formula, symmetry, theory, K0 [GPa], experimental value
Al2SiO5, "Cmcm, No. 63", DFT-r2SCAN, 237, "Al2SiO5 (sillimanite, Pnma): bulk modulus = 169 GPa"
InGaSSe, Cm, PET-OMAD-S+D3(BJ) (machine-learned potential), 37, -
Ge2Si2C, "R3m, No. 160", PET-MAD-S 1.6 (machine-learned potential), 98, -
AlPt2Co3, "P2/m, No. 10", MACE-MPA-0 (machine-learned potential), 207, -
Ti3HfLa4O14, "R-3m, No. 166", MACE-MPA-0 (machine-learned potential), 179, -
In2YGdO6, "Cm, No. 8", SevenNet-0 (machine-learned potential), 110, -
In4CdZnSe8, "C2, No. 5", PET-MAD-S 1.6+D3(BJ) (machine-learned potential), 34, -
MgSb2, "P2_1/m, No. 11", DFT-PBEsol, 40, -
ZnAgCa2, "Amm2, No. 38", PET-MAD-S 1.6 (machine-learned potential), 36, -
Si3GeSn2, "P3m1, No. 156", DFT-PBE, 59, -
Sn4Pd4TiZr3, "P-43m, No. 215", MACE-MPA-0 (machine-learned potential), 112, -
NbTa5N3, "Cm, No. 8", PET-MAD-S 1.6 (machine-learned potential), 239, -
SiGe4C7, "Cm, No. 8", PET-MAD-S 1.6 (machine-learned potential), 121, -
TiHfN, "Cmmm, No. 65", MACE-MPA-0 (machine-learned potential), 210, -
W3Hf3C5N, "P31m, No. 157", PET-OMAD-S (machine-learned potential), 272, -
CuCo, "P-6m2, No. 187", DFT-PBEsol, 201, -
AlSc4YN6, "Pm, No. 6", PET-MAD-S 1.6+D3(BJ) (machine-learned potential), 180, -
NiPdCoFe3, "Cm, No. 8", EAM (force field), 146, -
Rh3Co2Al5, C2/m, SevenNet-0 (machine-learned potential), 178, -
BiAu2InSb2, "R3m, No. 160", PET-OMat-S (machine-learned potential), 60, -
Ga5AlN6, R3, DFT-PBE, 176, -
Na6AsPS4Se4, P1, PET-OMAD-S (machine-learned potential), 24, -
Te, Pm-3m, DFT-PBEsol, 59, Te (P3121): bulk modulus = 23 GPa (298 K)
HfGeSi2O8, "P2_1, No. 4", MACE-MPA-0 (machine-learned potential), 24, -
K12C2TeSe, "P2/m, No. 10", MACE-MPA-0 (machine-learned potential), 10, -
PdCoFe2, "P4/mmm, No. 123", DFT-PBE, 174, -
HfZrTi4N6, C2, MACE-MPA-0 (machine-learned potential), 251, -
ZrAl2O5, "Cmcm, No. 63", DFT-r2SCAN, 171, -
NbTaC2, "C2/m, No. 12", PET-OMAD-S (machine-learned potential), 290, -
SnCdMgGeO6, "R3, No. 146", DFT-PBEsol, 178, -
In4SeS3, "Pm, No. 6", DFT-PBEsol, 33, -
CuNi3Pt2, "P2/m, No. 10", EAM (force field), 192, -